- (101)-oriented alpha-cristobalite SiO2 with 4.9 Q3 Si-OH surface sites per nm², band of the bend of OH bonded to La (one mode per cell) at the reacting site before the step La-O-H* + HfCl4 → La-O-HfCl3* + HCl (earlier: LaCp3 binds at O-H and loses Cp as CpH, then H2O replaces the grafted group's Cp with OH, releasing CpH (twice)), 1.6 nm² cell: PBEsol (remark: not checked against measurements; other bonds also changed, which the equation doesn't show; less sure, as it couples to atoms that were held) integrated IR absorption intensity per cell, polarised along the surface normal 0.4 km/mol